First-principles data

According to r2SCAN, In₂MgN₄Si (P2₁, #4) has a calculated smallest valence-to-conduction band separation at the same k-point of 1.36 eV.

According to HSE06, V2W2O9 (R-3c) has a calculated smallest valence-to-conduction band separation at the same k-point of 1.90 eV, a ρ_calc of 7.30 g/cc and an energy above the lowest-energy combination of other phases of 69 meV per atom.